Simulation summary

Formula, Symmetry, System, Method, Result
Ru5Ge, #65, sheared by +3% between the [001] and [100] axes, GGA-PBEsol, density of electronic states g(E) within roughly 0.2 eV on either side of the Fermi level 1.073 states/eV per atom; strain-induced change in total energy 7.749 meV/atom; shear stress σs 6.046 GPa
Sn4CuAg4Au, #6, under 4 GPa, GGA-PBEsol, volume 19.8 Å³/atom